Calculated properties

PBEsol gives SnGeSiN$_{4}$ (space group Pm) (biaxial ε$_{∥}$ = -3.6%, (100) plane) a computed lowest direct band-gap energy E$_{dir}$ of 1.539 eV.

PBEsol predicts that Mg$_{3}$PdCu$_{8}$ (space group P$\bar{4}$m2) (strained +2.25% in shear between [100] and [001]) has a mean NN distance of 2.531 Å, a minimum first-shell distance around Cu of 2.404 Å and a longest Cu bond length in the first coordination shell of 2.901 Å.

MACE-MPA-0 (machine-learned potential) gives InCu$_{3}$O$_{2}$ (space group R$\bar{3}$m) (remark: doubtful: it relaxed to a cell whose proportions differ from the given one's by over 8%) an elastic stiffness constant C$_{11}$ of 59.46 GPa, an elastic stiffness constant C$_{12}$ of 50.16 GPa, an elastic stiffness constant C$_{13}$ of 29.75 GPa, an elastic stiffness constant C$_{33}$ of 43.28 GPa and an elastic stiffness constant C$_{44}$ of -4.95 GPa.

PBEsol predicts that BaTiO$_{2}$S (space group Pmm2) has a mean atomic volume of 17.3 Å^3/atom.

PET-OMat-S+D3(BJ) (machine-learned potential) gives cubic perovskite CsPbF$_{3}$ (remark: without LO-TO splitting) a highest-frequency Γ mode without LO–TO splitting of 171 cm^-1.

PBEsol gives AuCu3-type ThSn$_{3}$ (space group Pm$\bar{3}$m) (remark: without LO-TO splitting) a highest-frequency Γ mode without LO–TO splitting of 142 cm^-1.

PBE gives La2ScTiO6 (space group Fm-3m) (remark: doubtful: it includes the strain energy of another functional's geometry) an enthalpy of formation of -3.21 eV per atom.

PBE gives Hf3BC2 (space group I4/mmm) (at 16 GPa) a density of states N(E) averaged over approximately E$_{F}$ ± 0.2 eV of 0.257 states/eV per atom.